Computed values

crystal; symmetry; case; theory; remark; result; experimental value
Co2Ag2Ir3; No. 8; -; hybrid DFT (HSE06); doubtful: it relaxed to a cell whose proportions differ from the given one's by over 8%; calculated VBM–CBM gap 0.00 eV; -
NaCl-type GaTe; -; -; GW (G₀W₀@PBE); -; "density of states N(E) averaged over approximately EF ± 0.2 eV 0.401 states/eV per atom; avg. Fermi velocity vF 11.38 10⁵ m/s"; -
Ga2Al3AsSb4; No. 8; -; DFT (r2SCAN); -; cell volume per atom 27.9 Å³/atom; -
BeCd3Zn6S10; Pm; -; PBEsol+D3; -; calculated minimum direct band gap 1.459 eV; -
LuScNb2Si2; Ima2; -; DFT (r2SCAN); -; calculated VBM–CBM gap 0.00 eV; -
Cd3N2; P-3m1; -; DFT-LDA; -; E_f 0.51 eV atom⁻¹; Cd3N2 (Ia-3): formation enthalpy = 39.8 kcal/mol (298 K)
Mg3Pt2In2; No. 166; -; DFT-LDA; -; calculated VBM–CBM gap 0.00 eV; -
GaAlPAs; No. 25; +0.75% isotropic strain within the (100) plane; DFT (PBEsol); -; static relative permittivity 12.7; -
Au4Ag3CdIn; P-1; P-1 order with 67% unlike pairs; PET-OMat-S (machine-learned potential); -; E_f -0.13 eV atom⁻¹; -
SnIBr2; No. 12; -1% isotropic strain within the (001) plane; GW (G₀W₀@r2SCAN); -; calculated VBM–CBM gap 4.15 eV; -
Ba2Pt4CuGe3; No. 115; -; DFT (PBEsol); -; density of states N(E) averaged over approximately EF ± 0.2 eV 0.584 states/eV per atom; -
Cr3AgSe8; No. 12; FM ordering; hybrid DFT (HSE06); -; largest local magnetic moment (spin contribution) 3.223 μB; -
MgCd; No. 123; -; DFT (PBEsol); -; E_f -0.11 eV atom⁻¹; MgCd (B19, Pmma): formation enthalpy = -16.3 kJ/mol, or -0.0846 eV/atom
ZrSn2S4Se2; No. 8; +2.4% [010] uniaxial strain; TASK; -; electron effective mass m* 0.78 m_e; -
BaBiSe2F; No. 129; -; DFT (PBEsol); -; "energy at which optical absorption first reaches 10 per micrometre 0.913 eV; reflectivity at 589 nm 50.90 %; RI at 589 nm 2.686; extinction coefficient k at 589 nm 2.881; RI at 193 nm 1.845; extinction coefficient k at 193 nm 1.356"; -
LaSc3As4Se4; Pm; +2.25% biaxial strain in the (010) plane; hybrid DFT (HSE06); -; "calculated minimum direct band gap 1.048 eV; ΔE vs. the undeformed cell 8.491 meV atom⁻¹; average in-plane stress (σxx + σyy)/2 (tensile > 0) 2.854 GPa"; -
FeMn2TiO6; R3; -; PET-OMat-S (machine-learned potential); -; "Voigt–Reuss–Hill shear modulus 61.32 GPa; VRH Young's modulus 162.4 GPa; second-order elastic constant C11 277.6 GPa; second-order elastic constant C12 123.2 GPa; second-order elastic constant C13 97.36 GPa; second-order elastic constant C33 211.0 GPa"; -
NbPt3; No. 139; -; DFT (r2SCAN); -; "crystal density 17.98 g/cm³; average nearest-neighbor distance 2.787 Å; a-axis length 3.941 Å; cell parameter along the c axis 8.066 Å; Pt-site bond length averaged over the 12 nearest neighbours 2.808 Å"; -
HgCdSeTe; No. 42; -; Stillinger-Weber (force field); -; cell volume per atom 30.8 Å³/atom; -
Mg2Cd2S3Se; Cmm2; -; hybrid DFT (HSE06); -; cell volume per atom 24.9 Å³/atom; -
Li14Mn2O9; No. 147; +2% isotropic strain within the (0001) plane; r2SCAN+rVV10; -; cell volume per atom 9.4 Å³/atom; -
LuNbO4; No. 141; -; N12; -; electron effective mass m* 1.06 m_e; -
CdZn7S6Se2; No. 156; -; Stillinger-Weber (force field); without LO-TO splitting; highest-frequency Γ mode without LO–TO splitting 460 1/cm; -
Ba2PdTe; R-3m; -; MACE-MPA-0 (machine-learned potential); -; cell volume per atom 40.0 Å³/atom; -